Calculated properties

amorphous Ga-Zn mixed oxide with a molar Ga-to-Zn ratio of 1:5, O atom (bonded to 4 Zn; 2.89 Å from the defect) at an O vacancy (charge 0; the missing O was bonded to 1 Ga and 2 Zn; nearest metals Ga at 1.5 Å, Zn at 1.5 Å, Zn at 1.8 Å, Ga at 3.1 Å and Zn at 3.2 Å) by r2SCAN (remark: such values missed their lab check; a learned potential made the glass) -> ¹⁷O C_Q 3.25 MHz, quadrupole asymmetry parameter η 0.27
HfSiO4 [I41/amd], La on Hf's site next to interstitial H, charge 0, atom: Si with 4 O at 1.58 to 1.70 Å, 2.2 Å from the defect by PBEsol ΔSCF on r2SCAN geometries (remark: such values missed their lab check; the frozen core may make Si's shifts 10 to 20% too large) -> Si 2p XPS chemical shift relative to the defect-free host 0.42 eV
first-order saddle point on the gas-phase protolysis pathway from Nb(CH₃)₃Cl₂ + HI to Nb(CH₃)₂Cl₂I + CH₄, singlet reaction channel by ωB97X-D3(BJ) -> H-C distance (forming bond) 1.57 Å, Mayer bond order (MBO) of the H–C bond being formed 0.19
GaInZnO$_{4}$ [R3m], erbium atom occupying an indium lattice site by DD-RSH-CAM (remark: the carriers may be the host's own; a charge may not be stable; a further charge may be stable) -> highest thermodynamically stable charge state 1 e
tetragonal PbTiO₃(001) thin film (space group P4mm) with chromium (001) top and bottom electrodes shorted together, 16 cation planes thick, ending in TiO2 below and PbO above, bcc Cr strained to fit the film, abrupt single-domain model, polarized away from the top interface by r2SCAN+rVV10 (remark: not checked against measurements) -> relative change in out-of-plane lattice spacing from bulk to film center at the same in-plane lattice -0.5 %, bulk ⟨Δz⟩ (mean out-of-plane polar cation–anion offset) 0.41 Å
orthorhombic-phase (100) Hf₀.₅Zr₀.₅O₂ on top of a-SiO₂, Si atom (bonded to 3 O at 1.60 to 1.75 Å and 1 Hf at 2.96 Å; 1.3 Å from the defect's centre; 0.2 Å into the amorphous SiO2 from the interface) at an O vacancy (charge 0; 0.4 Å into the orthorhombic Hf0.5Zr0.5O2 from the interface) in a stack by PBEsol ΔSCF on HSE06 geometries (remark: atoms' shifts narrowly missed their lab check; one small model of the interface; the alloy is an ordered stand-in; the frozen core made Si's shifts 12% too large in test molecules) -> Si 2p XPS peak shift toward higher binding energy from the average position inside the amorphous SiO₂ before the defect is introduced -1.25 eV, initial-state Si 2p CLS vs. the mean line of the defect-free a-SiO₂ interior -0.23 eV, ΔBE(Si 2p), final-state component, w.r.t. avg. BE inside defect-free a-SiO₂ -1.02 eV
α-quartz SiO₂(101̄0) with 7.6 vicinal silanols per 100 Å², etch step (*O)2Si(OH)2 + H2O(g) → (*O)Si(OH)3 + *OH (H2O breaking the Si-O back bond; once the site has reacted with 1 H2O), in-plane cell area of 1.31 nm² by HSE06-D3(BJ)//r2SCAN+rVV10 with a CCSD(T) cluster correction (remark: not checked against measurements) -> E_ads = E(surface + reactant) − E(surface) − E(reactant) -0.63 eV, ΔE_rxn from isolated reactants to product 0.09 eV
amorphous-phase Y₂O₃, reaction Y-O + H2 → Y-H + H-O of one molecule with one Y-O bond, a 2.28-Å bond chosen so that the product is low in energy, with 6 O on the attacked Y and 4 Y on the leaving O at 89°, 100° and 134° to the bond by PBE0-D3(BJ) on r2SCAN+rVV10 geometries (remark: the same calculation in r2SCAN+rVV10 missed its lab check on reaction energies; a learned potential made the glass; other bonds change too; the search is unsure in glasses with a metal; the attacked bond doesn't fully break) -> ΔE_rxn (vs. free molecule + empty glass, negative = favourable) -0.27 eV
amorphous Ga-Zn oxide (Ga:Zn = 2:1), O atom (bonded to 2 Ga and 1 Zn; 3.70 Å from the defect) at interstitial H (charge -1; as a hydroxyl; nearest metals Ga at 2.2 Å, Ga at 2.2 Å, Zn at 2.4 Å, Ga at 2.9 Å and Ga at 3.1 Å) by r2SCAN (remark: not checked against measurements; a learned potential made the glass; metals trap two of the electrons; without the cell's charged background, about 0.2 eV higher per unit of positive charge; with the core hole its sign may differ) -> O 1s binding energy shift in the initial-state approximation, relative to the O mean in the pristine film 0.12 eV, O 1s binding energy shift in the initial-state approximation, relative to the same atom without the defect 0.09 eV
ruthenium [P6₃/mmc, no. 194], periodically ordered alloy containing 1 Y_Ru per 16 Ru lattice sites, modeled as electrically neutral Ru₁₅Y in a P6̄m2 cell by PBEsol -> average lattice parameter a referred to the host unit cell 2.722 Å, average lattice constant ⟨c⟩ in terms of the host cell 4.331 Å
P adatom overlayer on Al/Ru-terminated RuAl(110), A = 1.01 nm² by rev-vdW-DF2 (remark: not checked against measurements; at best metastable in rev-vdW-DF2) -> adlayer formation energy per adsorbate at 16.8/nm², with gaseous PH₃ and H₂ as reference states -0.82 eV
bare Ir(111) slab, C atom (bonded to H and 2 C; one of 2 alike) of intact adsorbed (1,5-cyclooctadiene)(ethylcyclopentadienyl)iridium, surface coverage 0.63 nm⁻² by r2SCAN+rVV10 (remark: partly dissociated, with a bond stretched by over 18%) -> carbon–hydrogen bond length 1.08 Å, lower end of the C–C bond-length range 1.37 Å, maximum C–C bond length 1.43 Å, vertical offset Δz from the highest non-H atom of the pre-adsorption surface 5.2 Å
Mg-for-Ga substitution at a Ga dangling bond with three N back-bonds near the interface of SiO₂ on polar Al₀.₂₅Ga₀.₇₅N surfaces, in the Al₀.₂₅Ga₀.₇₅N layer, 0.6 Å from its metal-polar (0001) boundary with SiO₂ (interface 1) by HSE06 (remark: one site in one model; one charge is only metastable; includes a wider rearrangement of the stack; a broken-symmetry spin state; its depth differs with its charge; this method missed its lab check) -> (+2/0) charge transition level above the VBM of Al₀.₂₅Ga₀.₇₅N -0.01 eV
amorphous In-Zn oxide (In:Zn = 1:5), O atom (bonded to 3 In; to 3 In and 1 Zn without the defect; 3.21 Å from the defect) at an O vacancy (charge 0; the missing O was bonded to 1 In and 3 Zn; nearest metals Zn at 1.6 Å, Zn at 2.1 Å, Zn at 2.3 Å, In at 2.6 Å and Zn at 3.3 Å) by HSE06 on r2SCAN geometries (remark: such values missed their lab check; a learned potential made the glass; the sign means little, as η is near 1) -> ¹⁷O C_Q 4.33 MHz
gaseous ScBr, name: scandium monobromide by binary-encounter-Bethe (BEB) theory on G0W0 levels//ωB97X-D3(BJ) (remark: not checked against measurements; a ground state's spin is unsure) -> Maxwellian-averaged ionization rate coefficient at an electron temperature of 2 eV 1.5e-15 m³/s, Maxwellian-averaged ionization rate coefficient at an electron temperature of 3 eV 7.1e-15 m³/s, Maxwellian-averaged ionization rate coefficient at an electron temperature of 5 eV 2.9e-14 m³/s, Maxwellian-averaged ionization rate coefficient at an electron temperature of 10 eV 1e-13 m³/s
Al₂O₃-covered, arsenic-terminated In₀.₅Ga₀.₅As(001), As atom (bonded to 1 Ga at 2.48 Å, 1 In at 2.69 Å and 1 Al at 2.73 Å; 2.3 Å from the defect's centre; 0.8 Å into the In0.5Ga0.5As from the interface) at an As dangling bond (backed by one Al, one Ga and one In) with added OH (charge -1; spin moment 1 μB; 0.1 Å into the In0.5Ga0.5As from the interface) in a stack by PBEsol ΔSCF on HSE06 geometries (remark: atoms' shifts narrowly missed their lab check; one small model of the interface; the alloy is an ordered stand-in; the passivant doesn't stay bonded at the defect; the defect has rebonded away from its first site) -> As 3d binding energy shift due to initial-state effects, relative to the line averaged over the In₀.₅Ga₀.₅As interior before the defect is introduced -0.06 eV, contribution of final-state effects to the arsenic 3d XPS peak shift from the mean position inside the In₀.₅Ga₀.₅As without the defect -0.26 eV
the gas-phase dissociative ionization e⁻ + SiBr(OMe)3 → Si(OMe)3⁺ + Br + 2 e⁻ by CCSD(T)//ωB97X-D3(BJ) (remark: not checked against measurements) -> thermodynamic threshold (T = 0 K) 10.45 eV
pristine (100) face of TiN, ordered monolayer of the phosphonic acid C18H39O3P (R-PO(OH)2 → RPO3H* + ½ H2, R = octadecyl) by BEEF-vdW on rev-vdW-DF2 geometries (remark: this kind of calculation missed its lab check) -> most favourable monolayer density in terms of energy per molecule (of 3.2, 3.74 and 4.48) 3.74 molecules/nm²
h-BN [P63/mmc], C on B's site next to C on N's site, at the measured lattice, charge -1, spin 1/2, about C2v symmetry, nucleus: B with 3 N at 1.42 to 1.45 Å, 4.35 Å from the atom with the most spin, mean of 2 alike by r2SCAN on HSE06 geometries (remark: in a test radical the isotropic part was over 25% off the all-electron value) -> ¹¹B Fermi contact term A_iso 2.36 MHz, ¹¹B anisotropic hyperfine constant b (A∥ = a + 2b) 1.24 MHz
Si(100)-(2×1) with one F on each dimer atom and adsorbed HCOOH, molecular adsorption, coverage 0.85 nm⁻² by HSE06-D3//r2SCAN+rVV10 (remark: not checked against measurements; at best metastable, as a reacted form is lower in r2SCAN+rVV10) -> energy of adsorption, negative when adsorption is favorable -0.68 eV
zinc-blende aluminum phosphide [F4̄3m, no. 216], Ir_{Al} by r2SCAN with HSE06 band edges -> ZPL of the conduction-band-to-defect transition (initial charge state +1) 1.14 eV, structural relaxation energy after a defect of charge +1 captures an electron 0.27 eV, mean phonon energy of the q → q − 1 electron-capture transition with q = +1 37 meV, lower bound on the electron–phonon coupling strength (Huang–Rhys S) for electron capture at defect charge +1 7.3, configuration-coordinate crossing-point barrier for electron capture by the +1 charge state 0.70 eV, luminescence band width at room temperature for capture of an electron by the defect with charge +1 0.30 eV
C vacancy near the SiO₂/4H-SiC(11̄00) interface, 1.2 Å into the 4H-SiC from interface 2, at a site bonded to 4 Si, Fermi level at the VBM of 4H-SiC, against graphite by r2SCAN (remark: one site in one model; the carrier is trapped on other atoms nearby; involves a charge that breaks a bond of the interface's own; not checked against measurements) -> E^f (q = -2) 8.97 eV
germanium-I, O_{Ge}, at the measured lattice, charge -1, C2v symmetry, local vibrational mode: the highest of 2, an asymmetric Ge-O-Ge stretch by r2SCAN -> fraction of the mode's kinetic energy localized on the defect's O atom 0.91, higher of the kinetic energy distribution (KED) fractions for the 2 germanium atoms 1.83 Å from the defect's oxygen 0.05, lesser of the fractional contributions to the mode kinetic energy from the 2 Ge neighbours 1.83 Å away from the O of the defect 0.05, angle between ⟨110⟩ and the displacement of the defect O atom 0 °
gaseous SiF3(OEt), name: ethoxytrifluorosilane by G0W0@ωB97X-D3(BJ)//ωB97X-D3(BJ) -> binding energy of occupied level 1, counted from the highest, with levels of like energy grouped 12.1 eV, binding energy of occupied level 2, counted from the highest, with levels of like energy grouped 12.7 eV, binding energy of occupied level 3, counted from the highest, with levels of like energy grouped 14.1 eV, binding energy of occupied level 4, counted from the highest, with levels of like energy grouped 14.4 eV, binding energy of occupied level 5, counted from the highest, with levels of like energy grouped 15.2 eV, binding energy of occupied level 6, counted from the highest, with levels of like energy grouped 15.7 eV